Simulation summary

| Crystal | Case | Theory | Remark | Minimum segregation energy over all sites, relative to the most stable bulk W site (negative if bound) [eV] |
|---|---|---|---|---|
| Si-decorated Σ5 (210)[001] symmetric tilt grain boundary in bcc W | 1.11 at/nm² of solute | RPBE | the same calculation in r2SCAN missed its lab check | -2.14 |